DFT results

When In3GaP2Sb2 (C2) is calculated with PBEsol+D3(BJ) (remark: doubtful: it includes the strain energy of another functional's geometry), the ΔHf is -0.08 eV/atom.

When WMo₂Cr (F-43m) ((001) biaxial strain, ε = -0.75%) is calculated with DFT (PBEsol), the atomic volume is 14.3 A^3/atom.

When PbTiF₆ (Fm-3m) is calculated with r2SCAN meta-GGA, the unit cell dimension a is 8.648 Å, the ρ is 3.791 g cm⁻³, the average nearest-neighbour interatomic distance is 1.945 Å, the distance from fluorine to the closest atom in its first coordination shell is 1.873 Å and the longest F bond length in the first coordination shell is 1.873 Å.

When Rb₂LiIrI₆ (P-3m1) is calculated with RS-DDH, the theoretical VBM–CBM gap is 3.59 eV.

We ran r2SCAN meta-GGA on Y₂MgAl (P4/mmm) and found that its ΔHf is -0.32 eV/atom.

When Mg₂GaSi (Amm2) (under uniaxial strain of -1.5% in the [100] direction) is calculated with HSE06 hybrid DFT, the atomic volume is 19.2 A^3/atom.

We ran DFT (PBEsol) on LiAg3I4 (I-42m) and found that its stiffness matrix element C13 is 24.04 GPa, its stiffness matrix element C33 is 30.45 GPa, its stiffness matrix element C44 is 8.49 GPa, its Poisson's ratio (Voigt–Reuss–Hill average) is 0.398, its polycrystalline longitudinal sound velocity is 2.540 km s⁻¹ and its polycrystalline shear wave velocity is 1.048 km s⁻¹.

When CsLaTe₂O₈ (P-3m1) is calculated with DFT (PBEsol) (remark: doubtful), the orientationally averaged effective hole mass (harmonic average) is 2.550 m₀.

We ran r2SCAN meta-GGA on Y₂ZrN₃ (P-3m1) (pressure: 16 GPa) and found that its DOS near EF (about ±0.2 eV) is 0.172 states/eV per atom.

Experimentally, unstrained AlAs (cubic, F-43m) has a band gap of 2.16 eV (indirect). When zinc-blende AlAs (F-43m) (+1.5% biaxial strain in the (001) plane) is calculated with r2SCAN meta-GGA, the theoretical VBM–CBM gap is 1.64 eV.

We ran r2SCAN meta-GGA on ScZr₂NbO₈ (I-4) and found that its theoretical VBM–CBM gap is 3.65 eV.

We ran PET-MAD-S 1.6 (machine-learned potential) on TlGaF₆ (R-3) and found that its ΔHf is -2.46 eV/atom.